Simulation summary

Crystal	Symmetry	Case	Functional	Remark	Substitution energy [eV]
intermetallic Cu3Sn	P63/mmc	point defect Sb_Sn, sublattice concentration 1/6	DFT (PBEsol)	doubtful	0.32